DFT results

* orthorhombic BaPtGa₄ (#51): r2SCAN meta-GGA unscreened plasma energy of free electrons 4.07 eV, least unscreened plasma energy over polarisations 3.91 eV, lowest plasmon 12.51 eV, plasmonic quality −ε1/ε2 at 633 nm 0.06, sunlight absorbed by an opaque piece 42 %, daylight through a 10 nm film 21 %
* Pt3CuBe2 (P4/mmm): r2SCAN meta-GGA unscreened plasma energy of free electrons 6.36 eV, lowest plasmon 22.25 eV, plasmonic quality −ε1/ε2 at 633 nm 0.05, sunlight absorbed by an opaque piece 37 %, daylight through a 10 nm film 21 %, width of hyperbolic range 0.00 eV
* triclinic C₁₁H₁₉NO₄ (#1): r2SCAN+rVV10 bulk over shear modulus 1.79, longitudinal sound speed 4.15 km/s, transverse sound speed 2.35 km/s, mean sound speed 2.61 km/s, Debye temperature 386 K, minimum lattice thermal conductivity 1.2 W/(m K)
* triclinic C₇H₁₀ClN₃O₃S (#2): r2SCAN+rVV10 electrons per atom (filled shells, C 2p) 2.7, band centre from the valence band top (filled shells, C 2p) -4.78 eV, electrons per atom (filled shells, H 1s) 0.6, band centre from the valence band top (filled shells, H 1s) -6.81 eV, electrons per atom (filled shells, O 2p) 4.9, band centre from the valence band top (filled shells, O 2p) -3.28 eV
* URhAl (P-62m): r2SCAN meta-GGA nearest neighbours (Rh–Al) 2.61 Å, nearest neighbours (U–Rh) 2.91 Å
* rhombohedral Ba₂LuWO₆ (#166): HSE06 hybrid DFT sizes of the largest moments within atomic spheres (W) 0.42 μB
* tetragonal Ti₄MoCu (#123): r2SCAN meta-GGA mean Bader charge (Ti) 0.70 e, mean Bader charge (Mo) -1.40 e, mean Bader charge (Cu) -1.38 e
* monoclinic Mg₄In₃Ga₂ (#12): r2SCAN meta-GGA elastic constant (C11) 86.0 GPa, elastic constant (C12) 29.6 GPa, elastic constant (C13) 41.3 GPa, elastic constant (C22) 95.2 GPa, elastic constant (C23) 30.9 GPa, elastic constant (C33) 68.2 GPa